DFT results

Crystal; Space group; Case; Theory; Remark; Result
La3FeC3 (001) surface; Cmcm; 10.9 Å film; PET-OMat-S (machine-learned potential); -; specific surface energy 0.64 J m⁻²
SrLa2; -; (110) film, about 8 Å thick, with Eu for the outermost Sr; DFT (PBEsol); doubtful; electronic density of states near the Fermi level (within about 0.2 eV) 1.700 states/eV per atom
Pd4Zn2SnGe; P4/mmm; nickel atom occupying a zinc lattice site (8-fold site), 1 in 8; DFT (PBEsol); -; substitutional energy 0.74 eV
BaSr3Sb2O; I4mm; -; HSE06 hybrid DFT; -; calculated band-gap energy 1.37 eV
CaRuSn; -; film, in (100) orientation,, about 9 Å thick (on the ordered crystal's own axes); EV93; -; calculated band-gap energy 0.00 eV
chalcopyrite CuGaTe2 (110) surface; I-42d; 8.5 Å film; HSE06 hybrid DFT; -; E_vac − E_CBM 3.67 eV
KRhSe2 (10-10) surface; P-3m1; 9.9 Å film; HSE06 hybrid DFT; -; "average distance from each atom to its closest neighbor 2.627 angstrom; separation of the film's two opposite outermost atomic planes 8.349 angstrom; shortest interatomic distance 2.367 angstrom"
Ti4Mo3; Cm; -; HSE06 hybrid DFT; -; calculated band-gap energy 0.00 eV
Mg3Ir2CuIn3 (10-10) surface; P-62m; 13.2 Å film; r2SCAN meta-GGA; -; specific surface energy 1.33 J m⁻²
BaSr4Ca; P4/mmm; (110) surface, 13.3 Å film; HSE06 hybrid DFT; doubtful: the cells may differ in a second way, such as a distortion that only some of them made, so their differences needn't come from the stated change; vacuum work function 2.54 eV
CaYSn2; P4/mmm; -; DFT (PBEsol); -; heat of formation -0.72 eV/atom
TiSi3O8; C2; neutral native silicon interstitial, 24-atom cell, from the pure elements; optB88-vdW; doubtful: it includes the strain energy of another functional's geometry; energy of formation 2.60 eV